Calculated properties

We ran GGA-PBEsol on Al on N's site in a stack of amorphous ZrO2 between TiN(001) electrodes with 5.2 more O per nm² (1.8 Å from the electrode's outer plane at interface 1, at a site bonded to 5 Ti, 8.6×10¹³ per cm²) (remark: one site in one model; the defect moves or rebonds away from this site; includes another atom's leaving its site; includes a wider rearrangement of the stack; only its sign was checked against measurements) and found that its shift of the electron barrier (positive if the effective work function rises) is -0.71 eV.
When Al on Ta's site in a stack of amorphous SiO2 between TaN(001) electrodes with 4.0 more O per nm² (distance to the outermost electrode plane 2.1 Å, interface 1, neighbours: 5 N, 1 O, sheet density 8.0×10¹³ cm⁻²) is calculated with LAK (remark: one site in one model; the defect moves or rebonds away from this site; includes another atom's leaving its site; another form of the defect shifts it differently; only its sign was checked against measurements), the shift of the electron barrier (positive if the effective work function rises) is -1.30 eV.
We ran HSE on Y on Al's site in a stack of amorphous Al2O3 between Ru(0001) electrodes (2.4 Å from the electrode's outer plane at interface 1, at a site bonded to 3 O + 2 Ru, 10.5×10¹³ per cm²) (remark: one site in one model; run without spin; only its sign was checked against measurements) and found that its shift of the electron barrier (positive if the effective work function rises) is 0.00 eV.
We ran HSE on C_N in the TiN(001)/a-HfO2/TiN(001) stack (outermost electrode layer at interface 1, site coordinated by 5 Ti, 8.6×10¹³ cm⁻²) (remark: one site in one model; only its sign was checked against measurements) and found that its shift of the electron barrier (positive if the effective work function rises) is 0.03 eV.